r2SCAN run on LaPd2Zn9 (I41/amd, tetragonal) finished: R(450 nm) = 57 %, R(550 nm) = 66 %, R(633 nm) = 65 %, R(650 nm) = 66 %
r²SCAN+rVV10 run on BaSnP (P4/nmm, tetragonal) finished: R(450 nm) = 26 %, R(550 nm) = 35 %, R(633 nm) = 40 %, R(650 nm) = 39 %